Simulation summary

Q: What does PET-MAD (a learned potential) give for the O/Ag(111) system at an applied strain of +2%?
A: The ΔE_ads(O, θ = 1/4 ML) is -1.54 eV, the differential O adsorption energy from 1/4 to 1/2 ML is -0.35 eV, the adsorption energy of oxygen on increasing the coverage from 1/2 to 1 ML is 0.99 eV and the ν⊥(O) at 1/4 ML is 344 1/cm.

Q: What does the mean of r2SCAN and BEEF-vdW give for oxygen on a monolayer of Al on Zn on Al(111) at +2% strain?
A: The ΔE_ads(O, θ = 1/4 ML) is -4.62 eV, the adsorbate-induced work function change at 1/4 ML is 0.12 eV and the E(swapped) − E(unswapped) for the top two layers under oxygen is 1.0 eV per atom.

Task: estimate the HSE06 (our DFT code, free layers: 2, k points: 24, layers: 4) result for chemisorbed O on 1 ML Rh/Pt(111) strained by -1.3%.
Answer: ΔE_ads(O, θ = 1/4 ML) -2.66 eV and adsorbate-induced work function change at 1/4 ML 0.85 eV

Task: estimate the the mean of r2SCAN and BEEF-vdW result for O adsorbed on monolayer Ru on Pt/Pd(111) under +0.8% strain.
Answer: ΔE_ads(O, θ = 1/4 ML) -3.19 eV, differential O adsorption energy from 1/4 to 1/2 ML -2.65 eV, adsorption energy of oxygen on increasing the coverage from 1/2 to 1 ML -2.32 eV and E(swapped) − E(unswapped) for the top two layers under oxygen 0.59 eV per atom

Q: What does the mean of r2SCAN and BEEF-vdW give for the O/Tc(0001) system at an applied strain of -3%?
A: The ΔE_ads(O, θ = 1/4 ML) is -3.42 eV, the differential O adsorption energy from 1/4 to 1/2 ML is -3.14 eV, the adsorption energy of oxygen on increasing the coverage from 1/2 to 1 ML is -2.61 eV, the adsorbate-induced work function change at 1/4 ML is 0.41 eV, the ν⊥(O) at 1/4 ML is 535 1/cm and the E(swapped) − E(unswapped) for the top two layers under oxygen is 0.00 eV per atom.

Q: What does the mean of r2SCAN and BEEF-vdW give for oxygen on a monolayer of Ti on Re(0001) at +3% strain?
A: The ΔE_ads(O, θ = 1/4 ML) is -6.52 eV, the adsorbate-induced work function change at 1/4 ML is 0.19 eV and the E(swapped) − E(unswapped) for the top two layers under oxygen is 1.0 eV per atom.

Q: What does RPA (VASP, free layers: 2, layers: 4) give for atomic oxygen on the Rh monolayer supported on Os/Pt(111)?
A: The ΔE_ads(O, θ = 1/4 ML) is -1.92 eV and the differential O adsorption energy from 1/4 to 1/2 ML is -1.27 eV.

Q: What does RPA (GPAW) give for atomic oxygen on the Mo monolayer supported on Ag/Au(111)?
A: The ΔE_ads(O, θ = 1/4 ML) is -4.82 eV.

Q: What does r2SCAN (our DFT code, free layers: 2, k points: 12, layers: 4) give for O/Rh/Rh/Ru(0001) at +1.4% strain?
A: The ΔE_ads(O, θ = 1/4 ML) is -2.38 eV and the differential O adsorption energy from 1/4 to 1/2 ML is -1.63 eV.

Q: What does HSE06 (VASP, free layers: 2, k points: 12, layers: 4) give for chemisorbed O on 1 ML Cu/Ir(111) strained by -2%?
A: The ΔE_ads(O, θ = 1/4 ML) is -1.52 eV and the adsorbate-induced work function change at 1/4 ML is 1.16 eV.

Q: What does BEEF-vdW (Quantum ESPRESSO, free layers: 2, k points: 12, layers: 4) give for the O/Sc(0001) system at an applied strain of +2%?
A: The ΔE_ads(O, θ = 1/4 ML) is -6.39 eV and the differential O adsorption energy from 1/4 to 1/2 ML is -6.36 eV.

Q: What does r2SCAN (our DFT code, four layers) give for oxygen on a monolayer of Ag on Au on Ag(111) at +2.5% strain?
A: The ΔE_ads(O, θ = 1/4 ML) is -0.70 eV.

Task: estimate the r2SCAN (our DFT code, four layers) result for O/Cu/Rh/Cu(111) at +1% strain.
Answer: ΔE_ads(O, θ = 1/4 ML) -2.08 eV and differential O adsorption energy from 1/4 to 1/2 ML -0.49 eV

Q: What does RPA (VASP, k points: 12, layers: 4) give for the O/Fe(110) system at an applied strain of -1.3%?
A: The ΔE_ads(O, θ = 1/4 ML) is -3.11 eV.

Task: estimate the BEEF-vdW (Quantum ESPRESSO, free layers: 2, k points: 12, layers: 4, spin orbit: False) result for the monolayer V/W(110) surface with adsorbed oxygen.
Answer: ΔE_ads(O, θ = 1/4 ML) -5.22 eV

Task: estimate the RPA (VASP, free layers: 3, layers: 6) result for oxygen on two atomic layers of rhenium supported on the (111) face of aluminum.
Answer: ΔE_ads(O, θ = 1/4 ML) -3.66 eV

Q: What does the mean of r2SCAN and BEEF-vdW give for oxygen adsorbed on a single atomic layer of molybdenum on platinum (111)?
A: The ΔE_ads(O, θ = 1/4 ML) is -4.24 eV, the differential O adsorption energy from 1/4 to 1/2 ML is -4.22 eV, the adsorption energy of oxygen on increasing the coverage from 1/2 to 1 ML is -3.85 eV, the adsorbate-induced work function change at 1/4 ML is -0.22 eV, the ν⊥(O) at 1/4 ML is 503 1/cm and the E(swapped) − E(unswapped) for the top two layers under oxygen is 0.85 eV per atom.

Q: What does r2SCAN (VASP, free layers: 2, k points: 12, layers: 4) give for the O/Re(1 ML)/Rh/Re(0001) system?
A: The ΔE_ads(O, θ = 1/4 ML) is -3.76 eV.

Q: What does RPA (VASP, free layers: 2, layers: 4) give for chemisorbed O on 1 ML W/Ru(0001) strained by +1%?
A: The ΔE_ads(O, θ = 1/4 ML) is -4.20 eV.

Q: What does r2SCAN (VASP, free layers: 2, k points: 12, layers: 4, spin orbit: False) give for the O/Ir(111) system at an applied strain of +0.8%?
A: The ΔE_ads(O, θ = 1/4 ML) is -1.82 eV and the ν⊥(O) at 1/4 ML is 489 1/cm.

Task: estimate the the mean of r2SCAN and BEEF-vdW result for chemisorbed O on 1 ML Ni/Cu(111) strained by -1%.
Answer: ΔE_ads(O, θ = 1/4 ML) -2.58 eV and E(swapped) − E(unswapped) for the top two layers under oxygen 0.34 eV per atom

Task: estimate the BEEF-vdW (Quantum ESPRESSO, free layers: 2, k points: 12, layers: 4) result for the O/Pd(111) system at an applied strain of -1%.
Answer: ΔE_ads(O, θ = 1/4 ML) -1.14 eV

Q: What does HSE06 (our DFT code, free layers: 2, layers: 4) give for atomic oxygen on the Au(111) surface?
A: The ΔE_ads(O, θ = 1/4 ML) is 0.24 eV and the adsorbate-induced work function change at 1/4 ML is 0.47 eV.

Task: estimate the the mean of r2SCAN and BEEF-vdW result for atomic oxygen on the Tc monolayer supported on Rh/Re(0001).
Answer: ΔE_ads(O, θ = 1/4 ML) -3.90 eV, differential O adsorption energy from 1/4 to 1/2 ML -3.43 eV, adsorption energy of oxygen on increasing the coverage from 1/2 to 1 ML -3.09 eV, adsorbate-induced work function change at 1/4 ML 0.00 eV, ν⊥(O) at 1/4 ML 485 1/cm and E(swapped) − E(unswapped) for the top two layers under oxygen 0.45 eV per atom

Task: estimate the r2SCAN (VASP, four layers) result for oxygen on a monolayer of Ru on Ag(111) at -3% strain.
Answer: ΔE_ads(O, θ = 1/4 ML) -3.89 eV and adsorbate-induced work function change at 1/4 ML -0.19 eV

Q: What does BEEF-vdW (VASP, free layers: 2, k points: 12, layers: 4) give for O adsorbed on monolayer Tc on Ir/Re(0001) under +6% strain?
A: The ΔE_ads(O, θ = 1/4 ML) is -3.92 eV and the adsorbate-induced work function change at 1/4 ML is 0.14 eV.

Q: What does the mean of r2SCAN and BEEF-vdW give for the O/Ir(1 ML)/Rh/Ir(111) system?
A: The ΔE_ads(O, θ = 1/4 ML) is -1.67 eV, the differential O adsorption energy from 1/4 to 1/2 ML is -1.30 eV, the adsorption energy of oxygen on increasing the coverage from 1/2 to 1 ML is -0.38 eV, the adsorbate-induced work function change at 1/4 ML is 0.19 eV, the ν⊥(O) at 1/4 ML is 490 1/cm and the E(swapped) − E(unswapped) for the top two layers under oxygen is -0.17 eV per atom.

Task: estimate the the mean of r2SCAN and BEEF-vdW result for chemisorbed O on 1 ML Al/Ir(111) strained by +4%.
Answer: ΔE_ads(O, θ = 1/4 ML) -4.92 eV, differential O adsorption energy from 1/4 to 1/2 ML -4.98 eV, adsorption energy of oxygen on increasing the coverage from 1/2 to 1 ML -5.36 eV, adsorbate-induced work function change at 1/4 ML 0.09 eV, ν⊥(O) at 1/4 ML 465 1/cm and E(swapped) − E(unswapped) for the top two layers under oxygen 0.99 eV per atom

Q: What does RPA (VASP, free layers: 2, k points: 16, layers: 4) give for the O/Cu(111) system at an applied strain of +5%?
A: The ΔE_ads(O, θ = 1/4 ML) is -1.86 eV.

Task: estimate the BEEF-vdW (VASP, free layers: 2, k points: 12, layers: 4) result for the O/Mo(110) system at an applied strain of +6%.
Answer: ΔE_ads(O, θ = 1/4 ML) -4.11 eV and ν⊥(O) at 1/4 ML 407 1/cm

Q: What does HSE06 (VASP, free layers: 3, k points: 16, layers: 7) give for the O/Al(111) system at an applied strain of -2%?
A: The ΔE_ads(O, θ = 1/4 ML) is -4.32 eV and the adsorbate-induced work function change at 1/4 ML is -0.05 eV.

Task: estimate the r2SCAN (VASP, free layers: 2, k points: 12, layers: 4) result for oxygen adsorbed on a single atomic layer of technetium on ruthenium (0001).
Answer: ΔE_ads(O, θ = 1/4 ML) -3.84 eV and ν⊥(O) at 1/4 ML 534 1/cm